compound; system; method; result
aqueous [Al(C2H5NO2)(OH)(H2O)4]²⁺; "octahedral, singlet, ligand bound by 1 carboxyl O, protonated at amine N; ligand, in any protonation state: glycinate"; B3LYP-D4/C-PCM with no outer waters; "Al–O(carboxyl) distance 1.897 Å; Al–O distance to the hydroxido ligand 1.772 Å; shortest Al–O_w bond distance 1.930 Å; largest Al–O_w bond distance 1.978 Å"
aqueous [Al(C2O4)3]³⁻ ion; "octahedral, singlet, ligand bound by 6 carboxyl O; ligand, in any protonation state: oxalate"; B3LYP-D4/C-PCM with no outer waters; Al–O(carboxyl) distance 1.905 Å